aminated m-HfO2(001) surface with bridging NH2 and bridging OH coverages of 3.8 and 3.8 nm⁻², respectively, surface O atom (bonded to 2 Hf, and to Hf of the adsorbate; 0.2 Å below the adsorbate-free surface's top heavy atom) beside reacted Hf(NMe2)4 (turned into C8H25HfN4 (with H from the slab, on N and O)), adsorbate coverage of 0.95 per nm²
functional: r2SCAN on r2SCAN+rVV10 geometries
remark: the surface is metastable, as it has a lower form; other products may be lower
ground-state Bader charge of O: -1.30 e
atoms-in-molecules (AIM) charge on O with the core vacancy present and its charge counted: -0.79 e